First-principles data

Compound; Symmetry; Functional; Formation energy [eV/atom]; measured
Ca2SnTe3; P-3m1; r2SCAN+rVV10; -1.34; -
Ca2MgPd13Si2; R3m; r²SCAN; -0.57; -
wurtz-kesterite Li2ZnSnS4; -; r²SCAN; -1.05; -
ZnAl2S4; Fd-3m; r²SCAN; -1.21; -
manganese aluminum; P4/nmm; r²SCAN; -0.15; MnAl (phase not stated): formation enthalpy = -43.4 kJ/mol
Hf2ZrW2C5; R-3m; r²SCAN; -0.69; -
Al14As3P11; P3; r2SCAN+rVV10; -0.69; -
CaMg2Zr3N6; Fddd; r²SCAN; -1.62; -
PbGaF7; P21/c; r2SCAN+rVV10; -2.45; -
Ra2AuI3; P21/m; r2SCAN+rVV10; -1.66; -
Ba3Nb9O14Br; P4mm; r²SCAN; -2.62; -
Hf2W3Al; P-43m; r²SCAN; -0.21; -
strontium dioxide; P2/c; r2SCAN+U+rVV10; -2.20; SrO2 (I4/mmm): formation enthalpy = -153.6 kcal/mol, or -2.22 eV/atom (298 K)
Ga2ZrO5; Cmcm; r²SCAN; -2.60; -
Ga2AlP3; Cmc21; r²SCAN; -0.59; -
KMn7Pt24; Pm-3m; r²SCAN; -0.39; -
GaAl2N3; Cc; r²SCAN; -1.30; -
Ti24Ta2O53; C2; r2SCAN+U; -3.27; -
CsZnI3; Cmc21; r2SCAN+rVV10; -1.15; -
Na8Mg9Al6SiP16; P1; r²SCAN; -0.76; -
Cu5Sn4; Imm2; r²SCAN; 0.04; -
Ba4Cu3O6(CO3); Imm2; r2SCAN+U; -2.05; -
ScNbFeAl3; R3m; r²SCAN; -0.38; -
thallium cadmium trichloride; Pnma; r2SCAN+rVV10; -1.35; -
Ca3Ni2GeSi3O15; C2/c; r²SCAN; -2.44; -
ScGaS3; C2/c; r²SCAN; -1.48; -
SrCa2Cd2S5; R3m; r2SCAN+rVV10; -1.76; -
copper monobromide; P6222; HSE06+D3; -0.34; CuBr (F-43m): formation enthalpy = -25.3 kcal/mol (298 K)
Mo2SiS6; Cmm2; r2SCAN+rVV10; -0.84; -
NiPt2Ag; R-3m; r²SCAN; -0.09; -
Sr2ZnGaAsO3; P4/nmm; r²SCAN; -2.09; -
Ca2GaAl3O8; Pm; r²SCAN; -3.10; -